Q: What does RPBE give for an ordered alloy formed by replacing 1 out of every 16 Mo atoms with Rh in molybdenum (Mo) (space group Im$\bar{3}$m) (Mo$_{15}$Rh (Pm-3m), neutral cell)?
A: The mean lattice constant a (of the host's cell) is 3.171 Å.